Computed values

Compound; Space group; System; Theory; Theoretical Eg (direct) [eV]; experimental value
Al₃In₃NP₅; P3m1, No. 156; -; r2SCANh; 0.378; -
RhAs2; P21/c; -; HSE06 hybrid DFT; 0.774; optical gap = 1.15 eV (300 K, direct)
BaZnO₂ (barium zinc oxide); Cmcm, No. 63; at 15 GPa; GGA-PBEsol; 2.665; -
Al₂PSb; P-4m2, No. 115; +1% biaxial strain in the (110) plane; B3LYP; 1.859; -
YNbO₄ (yttrium niobium oxide); P2/c, No. 13; -2.4% uniaxial strain along [100]; GGA-PBEsol; 3.717; unstrained YNbO4 (C2/c): optical gap = 4.4 eV (luminescence excitation spectrum)
SrPbF₆ (strontium lead fluoride); P312, No. 149; on the lattice of SrSnF6; HSE06 hybrid DFT; 6.007; -
BaSr₃Te₄ (barium strontium telluride); Cmmm, No. 65; -; MS0; 2.198; -
Sr₂AlNbO₆ (strontium aluminum niobium oxide); I4/m, No. 87; -2.4% uniaxial strain along [110]; HSE06 hybrid DFT; 4.575; -